Compound & System & Theory & Remark & Segregation energy from a substitutional site in bulk Cu (negative if bound) [eV] \\
\hline
Zn segregated at the Σ9 (114)[1$\bar{1}$0] symmetric tilt grain boundary in fcc Cu & substituting for Cu 0.6 Å from the boundary plane, one solute atom per 1.08 nm² & DFT-r2SCAN & this method missed its lab check & 0.00 \\